First-principles data

Q: What does HSE06 (partly with r²SCAN force constants) + T-matrix and Boltzmann transport give for a fluorine interstitial defect in Si (-1 charge state, 1 × 10²⁰ defects per cm³, at 300 K within the relaxation time approximation, excluding scattering by free carriers) (remark: the same calculation in r2SCAN missed its lab check on dopants that give free carriers)?
A: The phonon frequency (below which 50% of the heat is carried) is 1.7 THz and the phonon mean free path (below which 50% of the heat is carried) is 1800 nm.

Q: What does PBEsol (partly with r²SCAN force constants) + T-matrix and Boltzmann transport give for Zn on C's site in 4H-SiC (space group P63mc) (4H polytype, hexagonal (h) C site, charge -1, 1 unpaired electron, no free-carrier scattering, 1e20 defects/cm³, 300 K, relaxation-time approximation) (remark: the same calculation in r2SCAN missed its lab check on dopants that give free carriers; the defect's scattering is probably a little low; leaves out scattering by the defect's spin or reorientation; rough, as its electronic state depends on the k-points; sensitive to a small gap between the defect's levels)?
A: The phonon frequency (below which 50% of the heat is carried) is 2.3 THz and the phonon mean free path (below which 50% of the heat is carried) is 830 nm.

Q: What does HSE06 (partly with r²SCAN force constants) + T-matrix and Boltzmann transport give for lead on the gallium site in GaN (+1 charge state, 1 × 10²⁰ defects per cm³, at 300 K within the relaxation time approximation, excluding scattering by free carriers) (remark: the same calculation in r2SCAN missed its lab check on dopants that give free carriers; the defect's scattering is probably a little low; from a small supercell, whose images affect the defect strongly)?
A: The phonon frequency (below which 50% of the heat is carried) is 2.3 THz and the phonon mean free path (below which 50% of the heat is carried) is 160 nm.

Q: What does r²SCAN + T-matrix and Boltzmann transport give for interstitial Zn in C (space group Fd-3m) (charge +2, no free-carrier scattering, 1e20 defects/cm³, 300 K, relaxation-time approximation) (remark: this method missed its lab check on dopants that give free carriers; may not be converged in the phonon mesh)?
A: The phonon frequency (below which 50% of the heat is carried) is 9.5 THz and the phonon mean free path (below which 50% of the heat is carried) is 120 nm.

Q: What does PBEsol (partly with r²SCAN force constants) + T-matrix and Boltzmann transport give for tantalum on the aluminum site in corundum (Al2O3) (+2 charge state, 1 × 10²⁰ defects per cm³, at 300 K within the relaxation time approximation, excluding scattering by free carriers) (remark: the same calculation in r2SCAN missed its lab check on dopants that give free carriers; the defect's scattering is probably a little low; may not be converged in the phonon mesh)?
A: The phonon frequency (below which 50% of the heat is carried) is 5.3 THz and the phonon mean free path (below which 50% of the heat is carried) is 26 nm.

Task: estimate the HSE06 (partly with r²SCAN force constants) + T-matrix and Boltzmann transport result for nitrogen on the oxygen site in MgO (neutral charge state, 1 unpaired electron, defect concentration 1 × 10²⁰ cm⁻³, T = 300 K, RTA) (remark: the same calculation in r2SCAN missed its lab check; leaves out scattering by the defect's spin or reorientation; the change in the bonds probably reaches beyond the atoms calculated).
Answer: phonon frequency (below which 50% of the heat is carried) 6.2 THz and phonon mean free path (below which 50% of the heat is carried) 29 nm

Task: estimate the r²SCAN + T-matrix and Boltzmann transport result for phosphorus vacancies in zinc-blende AlP (space group #216) (+1 charge state, 1 × 10²⁰ defects per cm³, at 300 K within the relaxation time approximation, excluding scattering by free carriers) (remark: this method missed its lab check on dopants that give free carriers; the defect's scattering is probably a little low; a lower structure may have been missed; this charge state may not be the stable one; rough, as an atom is too loosely held to be harmonic).
Answer: phonon frequency (below which 50% of the heat is carried) 3.1 THz and phonon mean free path (below which 50% of the heat is carried) 37 nm

Q: What does HSE06 (partly with r²SCAN force constants) + T-matrix and Boltzmann transport give for a carbon interstitial defect in AlN (+2 charge state, 1 × 10²⁰ defects per cm³, at 300 K within the relaxation time approximation, excluding scattering by free carriers) (remark: the same calculation in r2SCAN missed its lab check on dopants that give free carriers; the defect's scattering is probably a little low; from a small supercell, whose images affect the defect strongly; rough, as a distortion around the defect is nearly unstable)?
A: The phonon frequency (below which 50% of the heat is carried) is 4.9 THz and the phonon mean free path (below which 50% of the heat is carried) is 62 nm.

Task: estimate the HSE06 (partly with r²SCAN force constants) + T-matrix and Boltzmann transport result for germanium on the gallium site in alpha-Ga2O3 (+1 charge state, 1 × 10²⁰ defects per cm³, at 300 K within the relaxation time approximation, excluding scattering by free carriers) (remark: the same calculation in r2SCAN missed its lab check on dopants that give free carriers; the defect's scattering is probably a little low).
Answer: phonon frequency (below which 50% of the heat is carried) 2.6 THz and phonon mean free path (below which 50% of the heat is carried) 59 nm

Q: What does r²SCAN + T-matrix and Boltzmann transport give for C on Hf's site in monoclinic HfO2 (space group P21/c) (neutral, C relaxed off the site, like an interstitial beside a vacancy, 1e20 defects/cm³, 300 K, relaxation-time approximation) (remark: this method missed its lab check; the host's anharmonic force constants fit less well than usual)?
A: The phonon frequency (below which 50% of the heat is carried) is 2.1 THz and the phonon mean free path (below which 50% of the heat is carried) is 32 nm.

Task: estimate the PBEsol (partly with r²SCAN force constants) + T-matrix and Boltzmann transport result for Sn on Ga's site in zinc-blende GaAs (space group F-43m) (charge +1, no free-carrier scattering, 1e20 defects/cm³, 300 K, relaxation-time approximation) (remark: the same calculation in r2SCAN missed its lab check on dopants that give free carriers; the defect's scattering is probably a little low).
Answer: phonon frequency (below which 50% of the heat is carried) 1.5 THz and phonon mean free path (below which 50% of the heat is carried) 210 nm

Task: estimate the r²SCAN + T-matrix and Boltzmann transport result for S on N's site in BN (space group F-43m) (charge +1, no free-carrier scattering, 1e20 defects/cm³, 300 K, relaxation-time approximation) (remark: this method missed its lab check on dopants that give free carriers; the defect's scattering is probably a little low).
Answer: phonon frequency (below which 50% of the heat is carried) 7.8 THz and phonon mean free path (below which 50% of the heat is carried) 380 nm

Task: estimate the PBEsol (partly with r²SCAN force constants) + T-matrix and Boltzmann transport result for oxygen vacancies in ZnInGaO4 (space group #160) (ordered cell, site: O, coordination: 1 Ga + 3 Zn, charge: 0, defect conc.: 1E+20 cm-3, temp.: 300 K, relaxation-time approx.) (remark: the same calculation in r2SCAN missed its lab check; the real, disordered material conducts heat much less well; a lower structure may have been missed; this charge state may not be the stable one).
Answer: phonon frequency (below which 50% of the heat is carried) 1.3 THz and phonon mean free path (below which 50% of the heat is carried) 220 nm

Q: What does PBEsol (partly with r²SCAN force constants) + T-matrix and Boltzmann transport give for a magnesium interstitial defect in InP (+2 charge state, 1 × 10²⁰ defects per cm³, at 300 K within the relaxation time approximation, excluding scattering by free carriers) (remark: the same calculation in r2SCAN missed its lab check on dopants that give free carriers; the defect's scattering is probably a little low)?
A: The phonon frequency (below which 50% of the heat is carried) is 1.1 THz and the phonon mean free path (below which 50% of the heat is carried) is 580 nm.

Q: What does HSE06 (partly with r²SCAN force constants) + T-matrix and Boltzmann transport give for antimony on the boron site in cubic BAs (defect charge +1, spin moment 1 μ_B, 1×10²⁰ defects per cm³, 300 K, BTE-RTA, phonon-electron scattering not included) (remark: the same calculation in r2SCAN missed its lab check on dopants that give free carriers; leaves out scattering by the defect's spin or reorientation; from a small supercell, whose images affect the defect strongly)?
A: The phonon frequency (below which 50% of the heat is carried) is 4.4 THz and the phonon mean free path (below which 50% of the heat is carried) is 140 nm.

Task: estimate the r²SCAN + T-matrix and Boltzmann transport result for a hydrogen interstitial defect in β-Si3N4 (+1 charge state, 1 × 10²⁰ defects per cm³, at 300 K within the relaxation time approximation, excluding scattering by free carriers) (remark: this method missed its lab check on dopants that give free carriers; the defect's scattering is probably a little low; this method makes the pure crystal's conductivity far too high).
Answer: phonon frequency (below which 50% of the heat is carried) 4.5 THz and phonon mean free path (below which 50% of the heat is carried) 300 nm